First-principles data

compound	space group	case	method	result
B2CZr2	P6_3/mmc	spin-orbit: if heavy	phonons alone in r2SCAN, at 300 K	phonon-limited electrical resistivity at 300 K 9.67 μΩ cm; electron λ_mfp (300 K, r2SCAN, any SOC correction applied) 30.6 nm
AsSc3Se2	R-3m	spin-orbit: if heavy	phonons alone in r2SCAN, at 300 K	phonon-limited electrical resistivity at 300 K 26.81 μΩ cm; electron λ_mfp (300 K, r2SCAN, any SOC correction applied) 7.3 nm
LiCuBe7 intermetallic	I4_1md	spin-orbit: if heavy	phonons alone in r2SCAN, at 300 K	phonon-limited electrical resistivity at 300 K 9.43 μΩ cm; electron λ_mfp (300 K, r2SCAN, any SOC correction applied) 19.9 nm
yttrium zirconium ruthenium nitride (Y4ZrRu2N)	C2/c	spin-orbit: if heavy	phonons alone in r2SCAN, at 300 K	phonon-limited electrical resistivity at 300 K 113.46 μΩ cm; electron λ_mfp(300 K) 3.2 nm